DFT results

Hg₂PCl₂ (space group C2/m) was studied in DD-RSH-CAM+SOC, where its calculated bandgap energy equals 2.86 eV.
YSF (space group P4/nmm) was studied in r2SCAN, where its calculated bandgap energy equals 2.42 eV.
Within SevenNet-0+D3(BJ) (machine-learned potential), GeAlSbSe (space group P3m1) is found to have an enthalpy of formation of -0.32 eV/atom.
Within TASK, TiIrZnAl (space group F-43m) is found to have a hole effective mass (harmonic mean over directions) of 0.604 m_e.
the rubidium iridium fluoride RbIrF₆ (space group R3̄m) (constrained to the KIrF₆ lattice) was studied in r2SCAN, where its mean nearest-neighbour distance equals 2.004 Å and its average distance from the Rb site to its 12 nearest neighbors equals 2.904 Å.
Within PBEsol+D3, CaOCl (space group C2/m) (remark: doubtful) is found to have an average electron effective mass of 1.34 m_e.
the Pd-Al compound Pd₂Al (space group I4/mmm) was studied in r2SCAN, where its volume equals 14.3 Å³/atom.
the Fe-Pt compound Fe₄Pt₅ (space group I4/mmm) was studied in mBEEF, where its enthalpy of formation equals -0.31 eV/atom.
Mg₆SSe₂Te₃ (space group Pm) (-2.4% equibiaxial strain in (100)) was studied in MN15-L, where its calculated bandgap energy equals 2.29 eV.
Within vdW-DF3-opt2, ordered W₀.₅Mo₀.₅S₂ (space group P6̄m2) (+1.5% equibiaxial strain in (0001)) is found to have an E_strained − E_unstrained of 6.574 meV per atom and a half-trace of the in-plane stress tensor (compression negative) of 4.062 GPa.
Within HSEsol, MgHg3SeTe3 (space group R3m) (on the lattice of MgCd3SeTe3) is found to have a calculated direct band gap of 0.334 eV.
the tungsten rhodium oxide WRhO₄ (space group Cmmm) (constrained to the WCrO₄ lattice) was studied in PBEsol, where its D(E) averaged from about 0.4 eV below to about 0.4 eV above E_F equals 0.252 states/eV per atom and its maximum zone-centre phonon frequency ω_max of the modelled cell equals 827.6 cm-1.
Li₂YSbTe₃Se (space group Pm) was studied in PBEsol, where its direction-averaged optical dielectric constant equals 12.30 and its static refractive index n(0) averaged over directions equals 3.507.
the strontium titanium fluoride SrTiF₅ (space group C2/c) (at 6 GPa) was studied in AM05, where its net magnetization equals 0.14 μ_B/atom.
Within MS2, Ge3Pb5 (space group P-43m) is found to have a D(E) averaged from about 0.2 eV below to about 0.2 eV above E_F of 0.210 states/eV per atom.
the calcium yttrium copper sulfide CaYCuS₃ (space group C2/m) was studied in PBEsol, where its v_t (polycrystal) equals 3.027 km/s and its elastic Debye temperature θ_D equals 368.0 K.